{"compound": "GaAlAs₂", "space_group": "Cm, #8", "system": "uniaxial strain ∥ [100]: -0.8%", "method": "DFT (PBEsol)", "volume per atom [Å^3/atom]": 22.9}
{"compound": "SnBi", "space_group": "I-4m2", "system": "+2.4% biaxial strain in the (100) plane", "method": "DFT (PBEsol)", "volume per atom [Å^3/atom]": 30.2}